First-principles data

MnFe5 [P-3m1], (0001)-plane biaxial strain: +0.75% by DFT (LDA) -> density of states N(E) averaged over approximately EF ± 0.2 eV 1.248 states/eV per atom, spin polarization ratio near the Fermi energy 47.73 %, largest local magnetic moment (spin contribution) 2.050 μ_B
SrTaO3 [Pm-3m], cell parameters taken from BaTaO3 by DFT-PBE -> density of states N(E) averaged over approximately EF ± 0.2 eV 0.253 states/eV per atom, G_VRH 72.35 GPa, modulus of elasticity (Hill average) 187.1 GPa, stiffness matrix element C11 306.2 GPa, stiffness matrix element C12 72.39 GPa, stiffness matrix element C44 51.94 GPa
MnRu6Al [P4/mmm], cell parameters taken from MnNi6Al by DFT-PBEsol -> density of states N(E) averaged over approximately EF ± 0.2 eV 1.000 states/eV per atom, spin polarization ratio near the Fermi energy 1.13 %, largest local magnetic moment (spin contribution) 0.664 μ_B
MgPbF6 [P4/mmm], pressurized to 4.5 GPa by DFT-PBE -> density of states N(E) averaged over approximately EF ± 0.2 eV 0.301 states/eV per atom